{"formula": "amorphous InGaZnO4", "case": "Ga atom (bonded to 4 O at 1.83 to 1.86 Å), sample 4, generated by quenching, no defect introduced", "xc": "r2SCAN with semicore states", "remark": "such values missed their lab check; a learned potential made the glass", "⁷¹Ga quadrupolar coupling constant C_Q [MHz]": 21.9}
{"formula": "single F-for-O substitution in an amorphous oxide with cation composition In:Ga:Zn = 1:1:4", "case": "O site, pre-defect bonds 1.84/1.88 Å to Ga and 2.02/2.25 Å to Zn, E_F = E_C, vs. ½F2 and ½O2", "xc": "HSE06 (relaxed in HSE06)", "remark": "a learned potential made the glass; not checked against measurements; one site in one model; includes a lasting rearrangement of the glass", "charged-state formation energy (q = +1) [eV]": -0.87, "charged-state formation energy (q = -1) [eV]": 0.83}